DFT results

BiScO3 (space group P-1), neutral V(O) (next to 1 Bi and 1 Sc), 30-atom simulation cell / PBEsol / median optical excitation energy: 5.119 eV